{"compound": "D1a Ni4Mo", "system": "-1.5% isotropic strain within the (001) plane", "method": "revTPSS", "electronic density of states near the Fermi level (within about 0.2 eV) [states/eV per atom]": 1.060}